Crystal	Method	Remark	Fraction of Zn atoms with coordination number 3 [%]	Fraction of Zn atoms with coordination number 4 [%]	Fraction of Zn atoms with coordination number 5 [%]	Fraction of Zn atoms with coordination number 6 [%]
In-Ga-Zn-O in the amorphous phase, cation composition In:Ga:Zn = 2:1:3	r2SCAN	a learned potential made the glass	2	79	17	1